Computed values

| Crystal | Case | Theory | Remark | Breaking Rh-Cl bond distance at the TS [Å] | Length of the forming Cl-H bond in the transition state [Å] | Absolute value of the transition-state imaginary frequency, frozen slab [cm^-1] | net Bader charge on the adsorbate in the activated complex [e] | Change in forward activation energy on including zero-point energy [eV] |
|---|---|---|---|---|---|---|---|---|
| the reaction RhCl(PF3)2* + H* → Rh(PF3)2* + HCl* on Rh(111) precovered with 5.1 H per nm² | 1.57 nm² cell | rev-vdW-DF2 | the barrier may be too low, as DFT didn't follow the whole path; DFT didn't follow the whole path | 5.62 | 1.33 | 23 | -0.05 | -0.01 |